Q: What does r2SCAN+U give for LaCuMgFeO6 (Pc)?
A: The maximum integrated spin magnetization within an atomic sphere is 3.23 μ_B and the energy difference E_non-AM − EAM between the most stable non-altermagnetic and altermagnetic orders is -9.9 meV per magnetic atom.

Q: What does DFT-r2SCAN give for Sc2Ti2Sb2N (I4/mmm)?
A: The maximum integrated spin magnetization within an atomic sphere is 0.60 μ_B.